Formula & Symmetry & Functional & Electron DOS mass [mₑ] & Hole DOS mass [mₑ] & Closest approach in energy of the next band to the lowest conduction band in the vicinity of the CBM [eV] & Minimum directional electron effective mass [mₑ] & Maximum directional electron effective mass [mₑ] & Energy separation between the CBM and the opposite-spin conduction band edge [eV] \\
\hline
CsPrTeCl2 & Pnma & r2SCAN+rVV10 & 1.26 & 2.51 & 0.00 & 0.37 & 6.66 & 0.00 \\